Simulation summary

Within DFT (r2SCAN), ordered Cd0.5Zn0.5Se in #160 (-2% isotropic strain within the (0001) plane) is found to have a unit cell dimension a of 4.076 Å, a cell length c of 20.91 Å, a D_calc of 5.559 g/cc, an average nearest-neighbour interatomic distance of 2.489 Å, a shortest Se–neighbor distance in the first coordination shell of 2.437 Å and a longest Se–X distance (X = first-shell neighbor) of 2.636 Å.
BiSc4Ag2AsSe4 in #21 was studied in DFT (r2SCAN), where its CBM effective mass equals 1.12 m_0.
K3O4F in #139 was studied in SevenNet-0 (machine-learned potential) (remark: without LO-TO splitting), where its highest-frequency Γ mode without LO–TO splitting equals 1199 cm-1.
Within DFT (PBEsol), Al3Pt in #63 is found to have a volume per atom of 14.9 Å³/atom.
Within mTASK, Cu4MgS3Te2 in #160 is found to have a calculated band gap E_g of 0.00 eV.
Within hybrid DFT (HSE06), Ni2TaSi2 in #139 is found to have a formation energy of -0.58 eV atom⁻¹.
Within DFT (r2SCAN), SnZnAg2STe3 in #8 is found to have a unit cell dimension a of 8.477 Å, a b-axis length of 8.708 Å, a cell length c of 7.674 Å, a D_calc of 5.714 g/cc, an average nearest-neighbour interatomic distance of 2.539 Å and a β (conventional cell) of 123.3 deg.
Within r2SCAN-L, ordered Pd2Ag2Al0.5Ga0.5 in #65 is found to have a volume per atom of 15.9 Å³/atom.
Within DFT (PBEsol), ScTe2 in #12 is found to have a density of states within about 0.4 eV of the Fermi energy of 0.364 states/eV per atom.
Within optB88-vdW, Rb3KBr4F4 in Amm2 is found to have a volume per atom of 25.8 Å³/atom.
Within SevenNet-l3i5 (machine-learned potential), ZrRuAuZn in Pmmm is found to have a bulk modulus K of 158 GPa.
MgSr2O2ClBr in #107 was studied in PBEsol+D3, where its formation energy equals -2.89 eV atom⁻¹.
AuAgLa2Ba2Se2Te4 in #38 (at the lattice parameters of Ba2Y2AgAuSe2Te4) was studied in DFT (PBEsol), where its calculated band gap E_g equals 0.70 eV.
K4SiCN4 in #12 was studied in PBEsol+D3(BJ), where its calculated band gap E_g equals 1.41 eV.
MgZn4Se3Te2 in R3m was studied in DFT (PBEsol), where its volume per atom equals 25.4 Å³/atom.
BeCd2Zn2Te5 in R3m was studied in DFT (r2SCAN), where its formation energy equals -0.49 eV atom⁻¹.
Within DFT (r2SCAN), Rb2GeClBr3 in #71 is found to have a volume per atom of 35.1 Å³/atom.
Ti2Hf2CN3 in #47 was studied in DFT (PBEsol), where its D_calc equals 9.917 g/cc, its average nearest-neighbour interatomic distance equals 2.178 Å, its unit cell dimension a equals 3.103 Å, its b-axis length equals 4.398 Å, its cell length c equals 6.219 Å and its mean bond length between the Ti site and its 6 nearest neighbours equals 2.198 Å.
Within r2SCAN+SOC, Ag2SbTe in #187 is found to have a volume per atom of 24.5 Å³/atom.
ThAg2K2S4 in #12 was studied in optB86b-vdW, where its CBM effective mass equals 0.53 m_0.
Sn3As2Se6 in #147 was studied in PET-OMat-S (machine-learned potential), where its formation energy equals -0.25 eV atom⁻¹.
Within r2SCAN+SOC, ordered In0.5Al0.5BAs2 in #25 (at the lattice parameters of InAlB2P4) is found to have a calculated minimum vertical band gap of 0.339 eV.
Within MS1, VMgN2 in #166 is found to have a formation energy of -1.00 eV atom⁻¹.
Within PET-OMat-S (machine-learned potential), SrPdZnGa in R3m is found to have a G_H of 17.31 GPa, an E_VRH of 46.38 GPa, a c11 of 96.65 GPa, a c12 of 58.52 GPa, a c13 of 21.04 GPa and a c33 of 63.70 GPa.